Simulation summary

1. NH2/NH-terminated a-Si3N4 (4.3 NH2 nm⁻², 4.3 NH nm⁻²), surface N atom (bonded to 2 H and Si, and to Hf of the adsorbate; 0.1 Å above the adsorbate-free surface's top heavy atom) beside intact adsorbed Hf(OMe)4, surface coverage 0.86 nm⁻²: r²SCAN+rVV10 (remark: one small patch, and a learned potential made the glass; the surface is metastable, as it has a lower form) bonded N–H distance 1.02 Å, bonded N–Si distance 1.77 Å, interatomic distance of the N-Hf bond (substrate to adsorbate) 2.51 Å